isolated Mg⁰–Se⁰ atom pair, most stable electronic state found within the spin-unrestricted approach | scalar-relativistic Hartree-Fock (remark: unlike r2SCAN's) | net number of unpaired electrons at 2.2 Å 2
isolated Ne⁰–Rb⁰ atom pair, most stable electronic state found within the spin-unrestricted approach | scalar-relativistic r2SCAN | net number of unpaired electrons at 0.2 Å 3 | net number of unpaired electrons at 0.25 Å 3 | net number of unpaired electrons at 0.3 Å 3 | net number of unpaired electrons at 0.35 Å 1 | net number of unpaired electrons at 0.4 Å 1 | net number of unpaired electrons at 0.45 Å 1